| compound | space group | case | functional | remark | result |
|---|---|---|---|---|---|
| fluorinated bixbyite In2O3(111), with 3.4 bridging F per nm², after replacing 2.3 O per nm² by 2 F each | - | reaction O(surface) + 2 HF(g) → 2 F(surface) + H2O(g), 1.78 nm² cell | rev-vdW-DF2//r2SCAN+rVV10 | not checked against measurements; a rebuilt layer, which a real surface needn't reach | average reaction energy from zero to this coverage -1.19 eV; mean reaction energy between 1.7 nm⁻² and this coverage -1.17 eV |
| gaseous C2F3I | - | name: trifluoroiodoethylene | ωB97M-V//ωB97X-D3(BJ) | not checked against measurements | electron affinity (adiabatic) 0.97 eV; E(neutral) − E(anion) at the anion's equilibrium geometry 2.67 eV |
| the gas-phase dissociation SeBr3⁻ → SeBr2 + Br⁻ | - | - | ωB97M-V//ωB97X-D3(BJ) | not checked against measurements | E_diss at 0 K 1.25 eV |
| aqueous-phase [VF6]− | - | octahedral, spin multiplicity 1 | B3LYP-D4/C-PCM with no outer waters | - | harmonic wavenumber of the highest-frequency mode 656 1/cm |
| bare anatase TiO2(101) | - | ordered monolayer of the amine C6H7N (R-NH2 → RNH2*, R = phenyl) | BEEF-vdW on rev-vdW-DF2 geometries | this kind of calculation missed its lab check | energetically most favorable coverage on a per-molecule basis (out of 2.58, 3.45 and 5.17) 2.58 molecules/nm² |
| the aqueous cleavage of the Si-O bond of Si(NHSiH3)(OSiH3)(OH)-OSiH3 (a cluster model of silicon oxynitride) by H3PO4 | - | 3 further explicit waters, etchant at 1 mol/L, associative path | r2SCAN-D4/SMD//B3LYP-D4 | this method missed its lab check; the change with temperature is unreliable | per-bond log10 TST rate (rate in s⁻¹) for 1 M etchant at T = 80 °C 1.8; per-bond log10 TST rate (rate in s⁻¹) for 1 M etchant at T = 160 °C 1.6 |
| near-interface Si dangling bond backed by three Si, HfO2 on Si(001) | - | 0.6 Å into the Si from interface 1, the upper (001) face of Si against HfO2, total charge 0, reaction: Si• + H2O → Si-OH + H | r2SCAN+rVV10 + transition-state theory with a kT/h prefactor | one path at one site in one model; the released atom ends up bonded, not free; an end point may not be fully relaxed; more than one step, with one saddle converged; not checked against measurements | lg(kf/s⁻¹), ZPE-corrected, at 125 °C -2.9; lg(kf/s⁻¹), ZPE-corrected, at 400 °C 3.8; zero-point-corrected log10 of the reverse reaction rate in s⁻¹ at 125 °C -1.1; zero-point-corrected log10 of the reverse reaction rate in s⁻¹ at 400 °C 4.9 |
| alpha-quartz SiO2 | P3_221, No. 154 | pair made of a germanium-on-silicon substitution and the potassium interstitial, charge +1, atom: Ge with 4 O at 1.72 to 1.76 Å, part of the defect | r2SCAN ΔSCF | such values missed their lab check | Ge 2p XPS chemical shift vs. Ge on the Si site (q = 0) 1.06 eV; initial-state Ge 2p binding-energy shift with respect to the Ge_Si defect with charge 0 1.11 eV; final-state screening term in ΔEB(Ge 2p) relative to Ge_Si(q = 0) -0.05 eV |
| low-density amorphous InGaZnO4 (5.53 g/cm³) | - | O atom (bonded to 3 In and 1 Ga; 2.69 Å from the defect) at interstitial H (charge -1; as H on metal; nearest metals Zn at 1.6 Å, Ga at 2.0 Å, Zn at 3.0 Å, Zn at 3.1 Å and In at 3.2 Å) | r2SCAN | not checked against measurements; a learned potential made the glass; usually not the lowest form at this charge; without the cell's charged background, about 0.2 eV higher per unit of positive charge; with the core hole its sign may differ | ΔEB(O 1s, initial state) with respect to the pristine-film O average -0.03 eV; initial-state oxygen 1s core-electron binding energy minus that of the same atom without the defect -0.27 eV |
| the gas-phase reaction Al(N(CH3)2)2(CH3O) → Al(N(CH3)2)2 + CH3O | - | - | a collision-limit estimate on ωB97M(2)//PBE0-D3(BJ) with Lindemann falloff | not checked against measurements | log10 of the upper-bound rate coefficient in s⁻¹ (300 °C, 100 Pa N2 buffer gas) -24.8 |
| (001) face of silicon (2×1 structure, rest of the surface covered with H) | - | band of the antisymmetric Si-H stretch of SiH3 bonded to Ge (2 modes per cell) at the reacting site after the step SiH4(g) → SiH3* + H* (at the two atoms of one dimer (bare Si and bare Ge)), supercell cross-section 2.4 nm² | rev-vdW-DF2 | the product may have lower forms | mean bond distance of the stretching bonds 1.496 angstrom |
| Si/Ti co-substituted HfO2 (monoclinic, P21/c) with cation fractions of 3.12% and 3.12%, respectively | - | zero stress, one Hf30SiTiO64 special quasirandom structure (SQS) | r2SCAN+rVV10 | not checked against measurements | Hill bulk modulus, BH 191 GPa; modulus of rigidity (Hill average) 94 GPa |
| TiO2/HfO2 superlattice (rutile phase, (001) stacking) | - | 3/3 cation-plane stacking, zero stress, Pm symmetry, ideal rutile axes a ≤ b | PBEsol on r2SCAN+rVV10 geometries | this method missed its lab check; functionals give different space groups | high-frequency dielectric constant along a 5.76; ion-clamped dielectric constant along b 5.70; ε^∞_cc 6.52 |
| amorphous indium gallium zinc oxide with an atomic ratio of In:Ga:Zn = 1:4:1 | - | In atom (bonded to 5 O; to 6 O without the defect; 2.51 Å from the defect) at an O vacancy (charge +2; the missing O was bonded to 1 In and 2 Ga; nearest metals Ga at 2.4 Å, In at 2.5 Å, Ga at 2.9 Å, Ga at 2.9 Å and Ga at 3.3 Å) | LAK on r2SCAN geometries | such values missed their lab check, which had only other elements; a learned potential made the glass | C_Q(¹¹⁵In) 214 MHz |
| gas-phase ion-pair dissociation e⁻ + HfH2Cl → HfHCl⁺ + H⁻ + e⁻ | - | - | CCSD(T)//ωB97X-D3(BJ) | not checked against measurements | thermodynamic threshold energy at 0 K 9.64 eV |
| amorphous indium gallium zinc oxide with an atomic ratio of In:Ga:Zn = 4:1:1 | - | O atom (bonded to 2 In and 1 Ga; 3.50 Å from the defect) at interstitial H (charge +1; as a hydroxyl; nearest metals In at 2.5 Å, In at 2.6 Å, In at 2.8 Å, Ga at 3.1 Å and In at 3.1 Å) | r2SCAN | not checked against measurements; a learned potential made the glass; without the cell's charged background, about 0.2 eV higher per unit of positive charge; with the core hole its sign may differ | ΔEB(O 1s, initial state) with respect to the pristine-film O average -0.19 eV; initial-state oxygen 1s core-electron binding energy minus that of the same atom without the defect 0.18 eV |